Computed values

1. Ag3MgF6 in P2_1/c, no. 14: DFT (r2SCAN) electron DOS mass m_de 13 m_0, effective density of states in the conduction band at 300 K 1.2e+21 cm^-3, CB1–CB2 separation within the CBM spin channel 0.00 eV, spin splitting between the conduction band edges 1.92 eV, hole effective mass 15 m_0, valence-band density-of-states effective mass 12 m_0
2. NaRuF6 in R-3, no. 148: DFT (r2SCAN) electron DOS mass m_de 30 m_0, effective density of states in the conduction band at 300 K 4.1e+21 cm^-3, CB1–CB2 separation within the CBM spin channel 0.00 eV, hole effective mass 15 m_0, valence-band density-of-states effective mass 12 m_0, effective valence band density of states (300 K) 1e+21 cm^-3
3. Sr2Ca(AsO4)2 in R-3m, no. 166: DFT (r2SCAN) electron DOS mass m_de 0.43 m_0, effective density of states in the conduction band at 300 K 7.1e+18 cm^-3, energy separation between the two lowest conduction bands 1.07 eV, hole effective mass 3.6 m_0, valence-band density-of-states effective mass 6.4 m_0, effective valence band density of states (300 K) 4.1e+20 cm^-3
4. NaAgPuI6 in P312: r²SCAN+rVV10 electron DOS mass m_de 7.5 m_0, effective density of states in the conduction band at 300 K 5.2e+20 cm^-3, CB1–CB2 separation within the CBM spin channel 0.16 eV, hole effective mass 1.7 m_0, valence-band density-of-states effective mass 3.3 m_0, effective valence band density of states (300 K) 1.5e+20 cm^-3
5. KSrLaCl6 in P-31c, no. 163: r²SCAN+rVV10 electron DOS mass m_de 41 m_0, effective density of states in the conduction band at 300 K 6.6e+21 cm^-3, energy separation between the two lowest conduction bands 0.00 eV, hole effective mass 5.3 m_0, valence-band density-of-states effective mass 10 m_0, effective valence band density of states (300 K) 8.1e+20 cm^-3
6. BaZnNiF7 in P21/c: r²SCAN+U electron DOS mass m_de 8.0 m_0, effective density of states in the conduction band at 300 K 5.7e+20 cm^-3, CB1–CB2 separation within the CBM spin channel 0.00 eV, spin splitting between the conduction band edges 1.58 eV, hole effective mass 6.1 m_0, valence-band density-of-states effective mass 5.8 m_0
7. C22H18CuLu2N2O18 in P-1, no. 2: r²SCAN+rVV10 electron DOS mass m_de 8.7 m_0, effective density of states in the conduction band at 300 K 6.4e+20 cm^-3, CB1–CB2 separation within the CBM spin channel 0.52 eV, spin splitting between the conduction band edges 0.55 eV, hole effective mass 29 m_0, effective hole mass in the layer plane 35 m_0
8. NaMnVO4 in Pnma, no. 62: r²SCAN+U electron DOS mass m_de 11 m_0, effective density of states in the conduction band at 300 K 9.2e+20 cm^-3, CB1–CB2 separation within the CBM spin channel 0.00 eV, hole effective mass 25 m_0, valence-band density-of-states effective mass 19 m_0, effective valence band density of states (300 K) 2.1e+21 cm^-3
9. Cs2SiCl6 in Fm-3m, no. 225: r²SCAN+rVV10 electron DOS mass m_de 0.62 m_0, effective density of states in the conduction band at 300 K 1.2e+19 cm^-3, energy separation between the two lowest conduction bands 3.06 eV, hole effective mass 2.9 m_0, valence-band density-of-states effective mass 9.7 m_0, effective valence band density of states (300 K) 7.6e+20 cm^-3
10. NpBr3F in Ima2, no. 46: r²SCAN+rVV10 electron DOS mass m_de 5.9 m_0, effective density of states in the conduction band at 300 K 3.6e+20 cm^-3, CB1–CB2 separation within the CBM spin channel 0.06 eV, spin splitting between the conduction band edges 0.83 eV, hole effective mass 3.5 m_0, valence-band density-of-states effective mass 4.0 m_0
11. K2ZrRe2N6 in C2/m, no. 12: DFT (r2SCAN) electron DOS mass m_de 1.0 m_0, effective density of states in the conduction band at 300 K 2.5e+19 cm^-3, energy separation between the two lowest conduction bands 1.53 eV, hole effective mass 1.8 m_0, valence-band density-of-states effective mass 2.4 m_0, effective valence band density of states (300 K) 9.3e+19 cm^-3
12. C9H12N2O4 in P2_1, no. 4: r²SCAN+rVV10 electron DOS mass m_de 7.7 m_0, effective density of states in the conduction band at 300 K 5.3e+20 cm^-3, energy separation between the two lowest conduction bands 0.00 eV, hole effective mass 14 m_0, valence-band density-of-states effective mass 14 m_0, effective valence band density of states (300 K) 1.3e+21 cm^-3
13. K3Sc(PO4)2 in P-3: DFT (r2SCAN) electron DOS mass m_de 3.1 m_0, effective density of states in the conduction band at 300 K 1.3e+20 cm^-3, energy separation between the two lowest conduction bands 0.10 eV, hole effective mass 7.2 m_0, valence-band density-of-states effective mass 18 m_0, effective valence band density of states (300 K) 1.9e+21 cm^-3
14. Sr2LaWO6 in C2/m: r²SCAN+U electron DOS mass m_de 2.2 m_0, effective density of states in the conduction band at 300 K 8.3e+19 cm^-3, CB1–CB2 separation within the CBM spin channel 0.14 eV, hole effective mass 5.7 m_0, valence-band density-of-states effective mass 7.2 m_0, effective valence band density of states (300 K) 4.8e+20 cm^-3
15. LiCdPuO5 in C2/c, no. 15: DFT (r2SCAN) electron DOS mass m_de 6.6 m_0, effective density of states in the conduction band at 300 K 4.2e+20 cm^-3, CB1–CB2 separation within the CBM spin channel 0.00 eV, hole effective mass 4.0 m_0, valence-band density-of-states effective mass 6.3 m_0, effective valence band density of states (300 K) 4e+20 cm^-3
16. NaTlAl2Cl8 in R-3: r²SCAN+rVV10 electron DOS mass m_de 7.8 m_0, effective density of states in the conduction band at 300 K 5.5e+20 cm^-3, energy separation between the two lowest conduction bands 0.25 eV, hole effective mass 10 m_0, valence-band density-of-states effective mass 18 m_0, effective valence band density of states (300 K) 1.9e+21 cm^-3